| Compound | Symmetry | Method | Result | experiment |
|---|---|---|---|---|
| InSeI (indium selenoiodide) | No. 186 | r2SCAN+rVV10 | calculated density 5.20 g cm⁻³; cohesive energy per atom 2.90 eV per atom | InSeI (tetragonal, I41/a): density 4.69 g/cm³ (experimental density, not X-ray) |
| Co5F12 | P2/m | r2SCAN+U | calculated density 4.12 g cm⁻³ | - |